Simulation summary

Q: What does HSE06 ΔSCF on r²SCAN+rVV10 geometries give for a C atom (in C4HF6; bonded to H, F and 2 C) of reacted hexafluorobutadiene (turned into C4HF6 (with H from the slab, on Hf and O)) on hydroxylated monoclinic HfO2 (001) facet with 7.6 μ-OH groups per nm² (coverage 0.95 per nm²) (remark: not checked against measurements; other products may be lower)?
A: The carbon 1s core-level binding-energy shift relative to carbon bonded to 2 carbon and F in gaseous C4F6 is -1.13 eV.